First-principles data

NbMn4Al in No. 216; LDA+SOC; density of states within about 0.2 eV of the Fermi level 1.335 states/eV per atom; largest spin moment on one atom 1.048 μB; largest orbital moment on one atom, in size 0.009 μB
VPtGe in No. 11, +4.5% biaxial strain in the (100) plane; rVV10; density of states within about 0.2 eV of the Fermi level 0.647 states/eV per atom
β-Sn in No. 141, +1.5% uniaxial strain along [100], other dimensions held; WC; density of states within about 0.2 eV of the Fermi level 0.494 states/eV per atom; mean Fermi velocity 12.37 10⁵ m/s
WSeTe in No. 12, -3% biaxial strain in the (100) plane; optB88-vdW; density of states within about 0.2 eV of the Fermi level 0.299 states/eV per atom; energy relative to the unstrained cell 26.30 meV/atom; mean in-plane stress, positive in tension -5.766 GPa
CuZn2Ga in No. 25; LDA (VWN); density of states within about 0.2 eV of the Fermi level 0.247 states/eV per atom; mean Fermi velocity 9.633 10⁵ m/s
ZnGe in No. 2, on the lattice of AlGe; optB86b-vdW; density of states within about 0.2 eV of the Fermi level 0.503 states/eV per atom; mean Fermi velocity 6.847 10⁵ m/s
Ce2O2Te in No. 164; PBEsol+SOC; density of states within about 0.2 eV of the Fermi level 2.303 states/eV per atom; largest spin moment on one atom 0.807 μB; largest orbital moment on one atom, in size 0.657 μB
BaCdPt2Al in I-4m2; HSEsol; density of states within about 0.2 eV of the Fermi level 0.365 states/eV per atom